Computed values

## cubic Cu (space group Fm-3m), free-standing 0.62 nm thick (111) film, 3 atomic layers, with 9 O atoms/nm² adsorbed in an ordered layer on the top face
PBEsol on rescaled r2SCAN geometries results
remark: functionals differ widely on its moments
density of states at the Fermi energy per conductor atom: 0.741 states/(eV atom)

## cubic Rh (space group Fm-3m), free-standing 1.14 nm thick (100) film, 6 atomic layers, with 6.9 N atoms/nm² adsorbed in an ordered layer on the top face
RPBE on rescaled r2SCAN geometries results
density of states at the Fermi energy per conductor atom: 1.81 states/(eV atom)

## cubic PtAl (space group P2<sub>1</sub>3), free-standing 0.98 nm thick (100) film, 8 atomic layers, both faces Al/Pt-terminated and cut 0.92 Å above the next Al/Pt layer
RPBE on rescaled r2SCAN geometries results
density of states at the Fermi level: 0.327 states/(eV atom)

## cubic NiAl (space group Pm-3m), free-standing 0.74 nm thick (111) film, 9 atomic layers, both faces Al-terminated, with 7.1 N atoms/nm² adsorbed in an ordered layer on the top face
r²SCAN results
density of states at the Fermi energy per conductor atom: 0.765 states/(eV atom)

## hexagonal Ru (space group P6<sub>3</sub>/mmc), free-standing 1.76 nm thick (11-20) film, 13 atomic layers
r²SCAN results
remark: magnetic here, unlike the bulk, perhaps spuriously; functionals differ widely on its moments
density of states at the Fermi level: 0.929 states/(eV atom)

## cubic Ir (space group Fm-3m), free-standing 1.69 nm diameter [110] nanowire, 43 atoms per repeat
PBEsol + non-self-consistent spin-orbit coupling on rescaled r2SCAN geometries results
density of states at the Fermi level: 1.16 states/(eV atom)

## cubic RhAl (space group Pm-3m), randomly placed Ru atoms on Rh sites, 6.1 per 100 lattice sites, or 12% of the Rh sites
PBEsol results
density of states at the Fermi level: 0.14 states/(eV atom)

## tetragonal MoSi<sub>2</sub> (space group I4/mmm), free-standing 0.78 nm thick (001) film, 6 atomic layers, both faces Si-terminated and cut 1.29 Å above the next Mo layer, with 9.7 F atoms/nm² adsorbed in an ordered layer on the top face
RPBE on rescaled r2SCAN geometries results
density of states at the Fermi energy per conductor atom: 0.533 states/(eV atom)

## orthorhombic TiSi<sub>2</sub> (space group Fddd), randomly placed Si atoms on Ti sites, 11.9 per 100 lattice sites, or 36% of the Ti sites
LDA on PBEsol geometries results
remark: the lattice partly rebuilt itself on relaxing; a cell changed shape, which a film might not allow; not fully relaxed
density of states at the Fermi level: 0.41 states/(eV atom)

## orthorhombic NiSi (space group Pnma), free-standing 0.8 nm diameter [010] nanowire, 14 atoms per repeat, as Ni7Si7
r²SCAN results
remark: partly reconstructed from the ideal cut; magnetic here, unlike the bulk, perhaps spuriously; functionals differ widely on its moments; its moments gain little, and may vanish with more k-points
density of states at the Fermi level: 0.406 states/(eV atom)

## cubic RuAl (space group Pm-3m), free-standing 1.12 nm thick (111) film, 13 atomic layers, both faces Al-terminated, with 6.5 Cl atoms/nm² adsorbed in an ordered layer on the top face
RPBE on rescaled r2SCAN geometries results
density of states at the Fermi energy per conductor atom: 1.02 states/(eV atom)

## cubic Nb (space group Im-3m), free-standing 1.88 nm thick (110) film, 8 atomic layers
r²SCAN results
density of states at the Fermi level: 1.31 states/(eV atom)